1. unsupported (-111) nanosheet comprising 3 cationic layers of m-Hf0.5Zr0.5O2 (P21/c), Hf/Zr/Hf/Zr plane sequence, 4 O replaced per side per 44 Å² cell, with 2 F for every O removed: r2SCAN+rVV10 (remark: not checked against measurements) tensile (+) or compressive (−) surface stress along the cell's 6.73 Å axis -0.13 N/m, surface stress ⊥ 6.73 Å cell edge (+ tensile, − compressive) -1.09 N/m, shear surface stress abs(f12) (axis 1 along the 6.73 Å lattice vector) 0.69 N/m